Compound & Symmetry & System & Method & Remark & A$_{iso}$(⁸⁹Y) [MHz] & Y-89 axial HFCC b (A∥ = a$_{iso}$ + 2b) [MHz] \\
\hline
alpha-Al2O3 & R-3c & Hf on Al's site next to Y on Al's site, charge 0, spin 1/2, about C3 symmetry, nucleus: Y with 6 O at 2.09 to 2.28 Å, part of the defect, 2.82 Å from the atom with the most spin & DD-PBE0 on HSE06 geometries & hardly checked against measurements for such a metal; the orbital term is left out, and may be large; the isotropic part lacks core polarization & -13.3 & -1.05 \\
cubic Y2O3 & Ia-3 & Hf on Y's site, charge 0, spin 1/2, on the Y site with 6 O at a mean 2.28 Å, about C1 symmetry, nucleus: Y with 6 O at 2.23 to 2.43 Å, with the most spin & DD-PBE0 on HSE06 geometries & hardly checked against measurements for such a metal; the orbital term is left out, and may be large; the isotropic part lacks core polarization & -36.5 & -3.58 \\
monoclinic zirconium dioxide & P2$_1$/c, monoclinic & Si incorporated on the Zr sublattice complexed with Y incorporated on the Zr sublattice (Si$_\text{Zr}$–Y$_\text{Zr}$), charge 0, spin 1/2, about C1 symmetry, nucleus: Y with 7 O at 2.14 to 2.39 Å, part of the defect, 4.01 Å from the atom with the most spin & hybrid DFT (HSE06) & a lower, rearranged state exists; the isotropic part lacks core polarization & 0.18 & -0.03 \\
monoclinic HfO2 & P21/c & C on O's site next to Y on Hf's site, charge 0, spin 1/2, on the O site with 3 Hf at a mean 2.08 Å, about C1 symmetry, nucleus: Y with 6 O at 2.16 to 2.35 Å and 1 C at 2.83 Å, part of the defect, 2.83 Å from the atom with the most spin & DD-PBE0 on HSE06 geometries & the isotropic part lacks core polarization & 1.92 & -0.20 \\
A-lanthana & - & Y incorporated on the La sublattice complexed with Y incorporated on the La sublattice (Y$_\text{La}$–Y$_\text{La}$), charge -1, spin 1/2, about C1 symmetry, nucleus: Y with 7 O at 2.22 to 2.95 Å, part of the defect, 5.26 Å from the atom with the most spin & hybrid DFT (HSE06) & the defect's images may have set the spin's place; the isotropic part lacks core polarization & 1.95 & -0.59 \\
HZO & Pc, monoclinic & C incorporated on the O sublattice complexed with Y incorporated on the Zr sublattice (C$_\text{O}$–Y$_\text{Zr}$), polar orthorhombic phase, Hf and Zr in alternate (001) planes, charge +2, spin 1/2, on the O site with 2 Hf and 2 Zr at a mean 2.19 Å, about C1 symmetry, nucleus: Y with 7 O at 2.11 to 2.82 Å, part of the defect, 3.3 Å from the atom with the most spin & r²SCAN on HSE06 geometries & the isotropic part lacks core polarization & 0.43 & -0.06 \\